amorphous HfO2 with 6.7 OH per nm², reaction O-H* + HfCp(NMe2)3 → O-Hf(C5H5)(NMe2)2* + HNMe2 (HfCp(NMe2)3 = (cyclopentadienyl)tris(dimethylamido)hafnium) at a full inhibitor layer of trimethoxy(phenyl)silane (bound by SiPh(OMe)3 + H* → SiC8H11O2* + CH4O; 2.5 per nm²), less one molecule per cell,, 1.19 nm² cell, gas at 10 Pa | transition-state theory on r2SCAN+rVV10 (remark: not checked against measurements; a surface atom is drawn up, over an unknown barrier; an unconfirmed saddle; one patch of a glass that a learned potential made; the reference layer relaxed to a lower form; the top may be a constrained point on the way into the layer; with estimated vibrations) | log10 of the net rate per site in s⁻¹, ignoring competing reactions (150 °C): -8.4 | log10 of the net rate per site in s⁻¹, ignoring competing reactions (250 °C): -7.7 | log10 of the net rate per site in s⁻¹, ignoring competing reactions (350 °C): -7.2
clean TiN(100), reaction Y(MeCp)3 → Y(MeCp)2* + MeCp* (Y(MeCp)3 = tris(methylcyclopentadienyl)yttrium) at a full inhibitor layer of aniline (bound by aniline → C6H6N* + ½ H2; 4.5 per nm²), less one molecule per cell,, 1.78 nm² of surface per supercell | optB88-vdW//r2SCAN+rVV10 (remark: not checked against measurements; a surface atom is drawn up, over an unknown barrier; from a constrained structure, not a true saddle) | transition-state energy (relative to the separated reactants): 6.11 eV | activation barrier (from the adsorbed state): 7.14 eV | shift of the transition-state energy by the inhibitor (inhibited less uninhibited surface, each at its best site): 6.80 eV
Cu (111), bare, bis(1-dimethylamino-2-propoxo)copper adsorbed, 1.48 nm² of surface per supercell | rev-vdW-DF2//r2SCAN+rVV10 (remark: this method missed its lab check on desorption; a lower, reacted state exists) | molecular adsorption energy (negative if bound): -2.21 eV
amorphous Al₂O₃ with 7.2×10¹⁴ OH/cm², reaction Ru(cymene)(chd) → Ru(cymene)* + chd (Ru(cymene)(chd) = (1,3-cyclohexadiene)(p-cymene)ruthenium), 10 Pa gas pressure, 1.11 nm² cell | transition-state theory on ωB97M-V//r2SCAN+rVV10 (remark: r2SCAN+rVV10 missed its lab check on sticking probabilities; a lower path may exist; crowded by its periodic images; includes a surface proton's move; one patch of a glass that a learned potential made; the products lie above the transition state; the saddle may be that of another motion; the slab has a lower form) | log10 of the rate constant of the reaction from the adsorbed state in s⁻¹ (250 °C): -2.9
Ru(0001) surface covered by a quarter monolayer of oxygen on hcp sites in a (2×2) pattern, reaction Ru(tmm)(CO)3 → C7H5O3Ru* + H* (by C-H scission, on the surface's metal atoms; Ru(tmm)(CO)3 = tricarbonyl(trimethylenemethane)ruthenium) at a full inhibitor layer of (dimethylamino)trimethylsilane (bound by SiMe3(NMe2) → SiC3H9* + C2H6N*; 1.1 per nm²), 1.76 nm² of surface per supercell | rev-vdW-DF2//r2SCAN+rVV10 (remark: not checked against measurements; no path to this product was searched; the inhibitors move aside, over an unknown barrier) | reaction energy (from the separated reactants to the adsorbed products): -1.47 eV
Si-CH₃-terminated amorphous SiO₂ (4.1 groups per nm²), tetrakis(ethylmethylamido)hafnium adsorbed, 1.45 nm² of surface per supercell | HSE06-D3(BJ)//r2SCAN+rVV10 (remark: not checked against measurements; one patch of a glass that a learned potential made; the slab may have a lower form) | molecular adsorption energy (negative if bound): -1.02 eV
product state of Ru(chd)(CO)₃ → Ru(chd)(CO)₂* + CO on amorphous Ta₂O₅ with 4.7 OH per nm², reaction Ru(chd)(CO)2* + H2 → RuH(CO)2(chd·H)* (and then RuC8H10O2 leaves to the gas), 10 Pa gas pressure, 1.27 nm² cell | transition-state theory on r2SCAN+rVV10 (remark: not checked against measurements; a higher saddle may lie on the way; a lower path may exist; an upper limit; one patch of a glass that a learned potential made; the precursor's own reaction is doubtful; the saddle may be that of another motion; the slab has a lower form) | log10 of the net rate per site in s⁻¹, ignoring competing reactions (150 °C): -5.5 | log10 of the net rate per site in s⁻¹, ignoring competing reactions (250 °C): -3.8 | log10 of the net rate per site in s⁻¹, ignoring competing reactions (350 °C): -2.5 | log10 of the net rate per site in s⁻¹, ignoring competing reactions (450 °C): -1.6
Mo (110), bare, H2 adsorbed on a full inhibitor layer of pyridine (bound by pyridine → C5H4N* + ½ H2; 4.6 per nm²), 1.54 nm² of surface per supercell | r2SCAN+rVV10 (remark: this method missed its lab check on layers' densities and losses) | molecular adsorption energy (negative if bound): -0.06 eV
clean TiSi₂(001) with the C54 structure, reaction Hf(NMe2)4 → C8H23HfN4* + H* (by C-H scission; Hf(NMe2)4 = tetrakis(dimethylamido)hafnium) at a full inhibitor layer of pyridine (bound by pyridine → C5H4N* + H*; 3.8 per nm²), 10 Pa gas pressure, 1.57 nm² cell | transition-state theory on optB88-vdW//r2SCAN+rVV10 (remark: not checked against measurements; assumes that the H is carried off; the slab has a lower form; with estimated vibrations) | log10 of the net rate per site in s⁻¹, ignoring competing reactions (150 °C): -23.8 | log10 of the net rate per site in s⁻¹, ignoring competing reactions (250 °C): -20.6 | log10 of the net rate per site in s⁻¹, ignoring competing reactions (350 °C): -18.5
amorphous MoO₃ with an OH density of 4.1 nm⁻², as a model of native Mo oxide, reaction O-H* + Ru(EtCp)2 → O-Ru(EtCp)* + EtCpH (Ru(EtCp)2 = bis(ethylcyclopentadienyl)ruthenium) at a full inhibitor layer of pyridine (bound by pyridine → C5H4N* + H*; 2.0 per nm²), less one molecule per cell,, 1.46 nm² of surface per supercell | HSE06-D3(BJ)//r2SCAN+rVV10 (remark: not checked against measurements; a structure isn't fully relaxed; from a constrained structure, not a true saddle; one patch of a glass that a learned potential made) | transition-state energy (relative to the separated reactants): 0.31 eV | activation barrier (from the adsorbed state): 1.29 eV | shift of the transition-state energy by the inhibitor (inhibited less uninhibited surface, each at its best site): 0.46 eV
Co (0001), bare, reaction CoCp(CO)2 → Co(CO)2* + C5H5* (CoCp(CO)2 = dicarbonyl(cyclopentadienyl)cobalt) at a full inhibitor layer of butanethiol (bound by BuSH → C4H9S* + ½ H2; 6.1 per nm²), 10 Pa gas pressure, 1.47 nm² cell | transition-state theory on rev-vdW-DF2//r2SCAN+rVV10 (remark: not checked against measurements; from a constrained structure, not a true saddle; the inhibitors move aside, over an unknown barrier; the top may be a constrained point on the way into the layer; with estimated vibrations) | Arrhenius activation energy of the reaction from the adsorbed state (250 °C): 4.17 eV | log10 of the rate constant of the reaction from the adsorbed state in s⁻¹ (250 °C): -28.1 | log10 of the reaction probability per collision (250 °C): -43.5
W (110), bare, MoF6 adsorbed on a full inhibitor layer of (dimethylamino)trimethylsilane (bound by SiMe3(NMe2) → SiC5H14N* + ½ H2; 2.0 per nm²), 1.48 nm² of surface per supercell | r2SCAN+rVV10 (remark: not checked against measurements) | molecular adsorption energy (negative if bound): -2.62 eV